DFT results

Q: What does Boltzmann equation in the hybrid HSE06 give for Ba1 Co1 N2 Sr1 (C2/m) (temperature: 300) (remark: without scattering by spins)?
A: The direction-averaged lattice thermal conductivity κ_lat at 300 K from the HSE06 phonon BTE is 1.51 W/m-K, the min. principal κL (300 K, BTE, HSE06) is 1.24 W/m-K and the κL,max/κL,min at 300 K (HSE06, BTE) is 1.49.

Task: estimate the Boltzmann equation in the hybrid HSE06 result for wurtzite MgSe (P63mc) (temperature: 300).
Answer: direction-averaged lattice thermal conductivity κ_lat at 300 K from the HSE06 phonon BTE 23.53 W/m-K, min. principal κL (300 K, BTE, HSE06) 22.18 W/m-K, κL,max/κL,min at 300 K (HSE06, BTE) 1.18, HSE06 mean relative line width of the phonon modes at 300 K from the Peierls-Boltzmann equation 0.80 % and fractional contribution of the wave-like channel to κph at T = 300 K (BTE, HSE06 force constants) 0.00 %

Q: What does Boltzmann equation in the hybrid HSE06 give for Cs2Mg3Te4 (Ibam) (temperature: 300)?
A: The direction-averaged lattice thermal conductivity κ_lat at 300 K from the HSE06 phonon BTE is 0.51 W/m-K, the min. principal κL (300 K, BTE, HSE06) is 0.34 W/m-K, the κL,max/κL,min at 300 K (HSE06, BTE) is 1.87, the HSE06 mean relative line width of the phonon modes at 300 K from the Peierls-Boltzmann equation is 3.13 % and the fractional contribution of the wave-like channel to κph at T = 300 K (BTE, HSE06 force constants) is 20.11 %.

Q: What does Boltzmann equation in the hybrid HSE06 give for La6MoO12 (R-3) (temperature: 300)?
A: The direction-averaged lattice thermal conductivity κ_lat at 300 K from the HSE06 phonon BTE is 2.39 W/m-K, the min. principal κL (300 K, BTE, HSE06) is 2.24 W/m-K, the κL,max/κL,min at 300 K (HSE06, BTE) is 1.20, the HSE06 mean relative line width of the phonon modes at 300 K from the Peierls-Boltzmann equation is 4.01 % and the fractional contribution of the wave-like channel to κph at T = 300 K (BTE, HSE06 force constants) is 19.65 %.